| Formula | Symmetry | Theory | Remark | Result |
|---|---|---|---|---|
| InBr₂I | C2/m | LDA | doubtful | hole mass (harmonic mean over directions) 0.597 m_e |
| Rb₄Se₃S | P3m1 | PBEsol | - | hole mass (harmonic mean over directions) 0.924 m_e; shear modulus (Hill average) 8.15 GPa; Young's modulus (Hill average) 20.53 GPa; elastic constant C11 32.98 GPa; elastic constant C12 17.19 GPa |
| Sb3GaSe2S2Te2 | Cm | LDA | doubtful | hole mass (harmonic mean over directions) 0.344 m_e |
| FrCsBr₂Cl₂ | P1̄ | EV93 | doubtful | hole mass (harmonic mean over directions) 1.389 m_e |
| ZrSn₂S₃Se₃ | P3m1 | optB88-vdW | - | hole mass (harmonic mean over directions) 0.348 m_e |
| Sr4CaTe5 | I4/mmm | r²SCAN+SOC | - | hole mass (harmonic mean over directions) 0.343 m_e |
| Rb5AuO2Te | P4/mmm | r2SCAN | doubtful | hole mass (harmonic mean over directions) 2.217 m_e |
| LaSbO₄ | Cmmm | LDA | - | hole mass (harmonic mean over directions) 1.028 m_e; shear modulus (Hill average) 56.32 GPa; Young's modulus (Hill average) 151.2 GPa; Poisson's ratio (Hill average) 0.342; longitudinal speed of sound in a polycrystal 6.127 km/s |